Simulation summary

reactant complex of the gas-phase protolysis Rh(CH2CHCHCH2)Cp + CH3C(O)OH → Rh(CH2CHCHCH2)(CH3C(O)O) + CpH, spin multiplicity 1 / ωB97X-D3(BJ) / r_Rh–C (bond cleaved in the reaction): 2.20 Å / Mayer bond order for the rhodium–carbon bond that undergoes cleavage in the reaction: 1.98 / r_H–O (bond cleaved in the reaction): 0.99 Å / Mayer bond order for the hydrogen–oxygen bond that undergoes cleavage in the reaction: 0.90 / Rh–O distance (bond formed in the reaction): 3.45 Å / Mayer bond order of the new Rh–O bond made by the reaction: 0.00
the transition state of the gas-phase ligand exchange Rh(EtCp)(cod) + AlH3 → RhH(cod) + AlH2(EtCp), singlet path, step 1 of 2; cod: 1,5-cyclooctadiene / ωB97X-D3(BJ) / r_Rh–C (bond cleaved in the reaction): 2.20 Å / Mayer bond order for the rhodium–carbon bond that undergoes cleavage in the reaction: 1.43 / r_Al–H (bond cleaved in the reaction): 1.60 Å / Mayer bond order for the aluminum–hydrogen bond that undergoes cleavage in the reaction: 0.77 / Rh–H distance (bond formed in the reaction): 2.25 Å / Mayer bond order of the new Rh–H bond made by the reaction: 0.18